DFT results

Mn$_4$Ti$_5$ (R$\bar{3}$) / DFT-r2SCAN / total magnetic moment per atom 0.32 μB per atom
Ag$_2$Cu$_2$O$_5$Se (P$\bar{1}$) / r2SCAN+rVV10 / cell volume per atom 12.7 Å³/atom
GeIn$_2$PtS$_5$ (P$\bar{1}$) / PET-MAD, harmonic, on a structure that the potential relaxed and DFT didn't / frequency of the softest zone-centre optic mode with a machine-learning interatomic potential (negative when imaginary) 21 cm⁻¹ / ML-potential frequency of the top Gamma-point phonon excluding the LO shift 392 cm⁻¹ / lowest phonon frequency at cell-doubling wavevectors from a machine-learning potential (negative if imaginary) 8 cm⁻¹ / most negative phonon frequency (MLIP, 0 if no imaginary modes) 0 cm⁻¹ / MLIP maximum phonon frequency 393 cm⁻¹ / ⟨ω$_{ph}$⟩ (ML potential) 203 cm⁻¹
orthorhombic AlFeO$_3$ / r2SCAN+U / ρ 4.39 g/cm3 / energy relative to the most stable decomposition products 21 meV per atom